DFT results

Within HSE06 on r²SCAN geometries, Ta-substituted InGaZnO4 (R3m, 11.1% of the Ga sublattice, 1.4×10²¹ cm⁻³) (crystalline, Ga and Zn in distinct layers, ordered neutral dopants, lattice constants fixed at pristine r2SCAN values, dopant site symmetry m, SOC neglected) (remark: not checked against measurements; another form is close in energy, and other methods may prefer it) is found to have a dopant scattering potential for electrons (rms matrix element times cell volume, between states 0.73 Å⁻¹ apart and 1.51 eV from the band edge) of 57 eV Å³.

Within r²SCAN on r²SCAN+rVV10 geometries, a C atom (bonded to 3 H and Si; one of 3 alike) of intact adsorbed SiMe3(OH) on bare (111)-oriented rhodium surface (θ = 1.01 nm⁻²) is found to have a Bader charge of C (ground state) of -0.81 e, a Bader charge of C (with the core hole, counting its charge) of -1.45 e, an adsorbate's gain of Bader electrons with the core hole (which overstates the charge transfer) of 0.31 and a range of the initial-state C 1s shifts over the like atoms (highest less lowest) of 0.16 eV.

Within HSE, a substitutional sulfur atom neighboring an interstitial oxygen atom (S(Si)–O(i)) in diamond cubic Si (No. 227) (total spin moment of 0 μB in the +2 charge state and 1 μB in the +1 charge state) (remark: other motions may carry the capture; the carrier moves to other atoms on the way, and a lower barrier may exist; such barriers missed their lab check, and real ones can be far lower) is found to have a Marcus capture barrier (electron capture at charge +2) of 0.29 eV.

Within r²SCAN+rVV10, one He atom in amorphous SiO_x (x = 1.5) in a supercell of composition Si44O66 (most stable site in a single supercell, center 3.1 Å from the nearest unperturbed host atom, shortest guest–host distance d(He–O) = 3.11 Å, static) (remark: the glass is a bond-switching model) is found to have a harmonic wavenumber of the guest with the glass held still (highest mode) of 90 cm-1, a harmonic wavenumber of the guest with the glass held still (2nd highest mode) of 80 cm-1 and a harmonic wavenumber of the guest with the glass held still (3rd highest mode) of 60 cm-1.

Within GGA-PBEsol, the band of the skeletal bend at CH bonded to two C and Ir (mixed with the rock of CH3 bonded to Pt; skeletal bend at Pt bonded to four C and three Ir; the higher in wavenumber of 2 such; one mode per cell) at the reacting site after the step Pt(MeCp)Me3 → Pt(MeCp)Me2* + Me* on bare Ir(111) (1.0 nm² cell) (remark: such values missed their lab check in r2SCAN+rVV10; other bonds also changed, which the equation doesn't show; the product may have lower forms) is found to have a harmonic wavenumber of 771 cm-1.

The band of the O-H stretch of weakly hydrogen-bonded OH bonded to Si (the higher in wavenumber of 2 such; one mode per cell) at the reacting site before the step O-HfI3* + H → O-HfI2* + HI (earlier: HfI4 binds at O-H and loses I as HI) on low-cristobalite SiO2(101) (single-silanol coverage: 4.9 nm⁻²) (simulation cell of 1.6 nm²) was studied in GGA-PBEsol (remark: not checked against measurements; rough, from few k-points), where its infrared intensity (per cell, summed over both in-plane directions) equals 410 km/mol.

Within r²SCAN+rVV10, Mg_1 on monolayer MoTe2 is found to have a distance to the nearest Te atom (at its lowest site) of 3.20 Å, a height above the clean surface's outermost atom (at its lowest site) of 2.46 Å, a Bader charge (at its lowest site) of 0.54 e and a magnitude of its Hirshfeld spin moment (at its lowest site) of 0.00 μB.

Within RPBE + harmonic transition-state theory on rescaled r²SCAN geometries and vibrations, S migration by the interstitial mechanism in Ta2N (P-31m) (at rest S takes a site of N and pushes that atom out, in the slowest direction, along [001]) (remark: not checked against measurements; the lowest interstitial has a host atom off its site, which may take a high barrier to reach; in the undisturbed crystal it would dissolve less, bind to vacancies more strongly and perhaps move faster; one saddle of the network is mostly a move of host atoms, with an assumed prefactor; most of the impurity would be trapped at vacancies, so a measured diffusivity would be lower; reaching this path from the most stable site may cost more) is found to have a log10 of the diffusivity in m²/s (100 °C) of -44.5, a log10 of the diffusivity in m²/s (400 °C) of -27.5, a log10 of the diffusivity in m²/s (800 °C) of -19.6, an activation energy of diffusion (Arrhenius slope at 400 °C) of 2.82 eV and a log10 of the diffusion prefactor D0 in m²/s (400 °C) of -6.3.

The reaction N-H* + Si2Cl6 → N-Si(SiCl3)Cl2* + HCl (first ligand exchange; SiCl3 = trichlorosilyl) on (NH2 + H)/AlN(10-10) at a coverage of one NH2 on each surface Al and one H on each surface N (simulation cell of area 0.93 nm²) was studied in HSE06-D3(BJ)//r²SCAN+rVV10 (remark: r2SCAN+rVV10 missed its lab check on barriers; the saddle may be that of another motion), where its activation barrier (from the adsorbed state) equals 0.40 eV, its transition-state energy (relative to the separated reactants) equals -1.30 eV, its reverse barrier (from the adsorbed products) equals 0.90 eV and its overall barrier (largest rise from any state to a later one, desorption included) equals 1.61 eV.

Within RPBE//rev-vdW-DF2, the elementary step SiCl4* → SiCl3* + Cl* on Si-terminated WSi2(112) (tetragonal phase) at an initial Cl* coverage of 4.8 nm⁻² (A = 1.24 nm²) (remark: not checked against measurements; the surface itself rearranges; the layer rearranges into a higher form than its reference, and a lower one may exist) is found to have a reaction energy (each species adsorbed separately) of 1.30 eV.

the AbbA CbbC-stacked GaSe-type In2SSe bilayer, upper layer Se-In-In-S and lower layer S-In-In-Se from the bottom (stacking listed bottom to top, anions in uppercase) was studied in rev-vdW-DF2 (remark: not checked against measurements), where its valence band maximum relative to the vacuum above equals -6.144 eV and its conduction band minimum relative to the vacuum above equals -5.106 eV.

an isolated slab with 6 metal-atom layers built from bulk ferroelectric Pca21 ZrO2 in the (111) orientation (polar axis c, with 1 × (OH⁻ added on the positive face and H⁺ added on the negative face), doped with 2 N for O and 1 O vacancy per 46 Å² cell, dopants in the outermost cation layer at the polarization's positive face) was studied in one-shot HSE06 on r²SCAN+rVV10 orbitals and geometries (remark: the same calculation in r2SCAN+rVV10 missed its lab check; includes a lasting rearrangement of the host; the doped film is only metastable with the dopants in the middle), where its segregation energy from the film's middle (negative if favorable) equals -0.963 eV per N.